Calculated properties

Crystal & Space group & Case & Method & Formation energy per atom [eV per atom] & observed \\
\hline
NaLuO2 & R-3m & - & GGA-PBE & -2.8 & - \\
scheelite-type potassium tetraoxorhenate(VII) & - & - & r²SCAN+rVV10 & -2.1 & formation enthalpy -1104 kJ/mol, or -1.907 eV/atom (298 K) \\
CuMoTi & P4/nmm & - & r2SCAN meta-GGA & -0.2 & - \\
LiRuIn2 & Fm-3m & - & GGA-PBE & -0.1 & - \\
Re2Os4Ir3Be6 & I4/mmm & - & r2SCAN meta-GGA & -0.3 & - \\
InTlO$_{2}$ & R-3m & - & r²SCAN+rVV10 & -1.4 & - \\
LuLiS$_{2}$ & I4$_{1}$/amd & - & r²SCANh & -2.1 & - \\
CdNaP & Pnma & - & HSE06 hybrid DFT & -0.4 & - \\
Ir$_{3}$Nb$_{4}$B$_{2}$ & Cmmm & spin-unpolarized & GGA-PBE & -0.6 & - \\
InK$_{2}$BrF$_{4}$ & P4/mmm & - & r2SCAN meta-GGA & -2.6 & - \\
AlLaSi$_{2}$ & P-3m1 & - & GGA-PBE & -0.5 & - \\
ReAg$_{3}$O$_{5}$ & R-3 & - & r2SCAN meta-GGA & -0.9 & - \\
RhThGe & I4$_{1}$md & - & r2SCAN meta-GGA & -1.0 & - \\
In$_{2}$HgSiTe$_{4}$ & I-42m & - & HSE06 hybrid DFT & -0.2 & - \\
PbRa$_{2}$K$_{4}$As$_{4}$ & P6$_{3}$cm & - & r²SCAN+rVV10 & -0.8 & - \\
Zn$_{4}$Au$_{2}$Pd$_{2}$La$_{3}$ & Immm & - & r2SCAN meta-GGA & -0.7 & - \\
ReGaBeO$_{6}$ & P2$_{1}$2$_{1}$2 & - & r²SCAN+rVV10 & -2.0 & - \\
Cs$_{2}$GeI$_{2}$Cl$_{2}$ & Fmm2 & - & HSEsol & -1.4 & - \\
Cu$_{2}$LiKTe$_{2}$ & P-3m1 & - & r²SCAN+rVV10 & -0.6 & - \\
Bi$_{2}$PtCs$_{2}$ & Cmcm & - & GGA-PBE & -0.4 & - \\
FeNiLiO$_{3}$ & C2 & - & r²SCAN+U & -1.7 & - \\
BeCuRa3O5 & P21/m & - & r2SCAN meta-GGA & -2.3 & - \\
YLiS$_{2}$ & R-3m & - & GGA-PBE & -1.9 & - \\
Na2PtH4 & P4/mmm & - & HSE06 hybrid DFT & -0.4 & - \\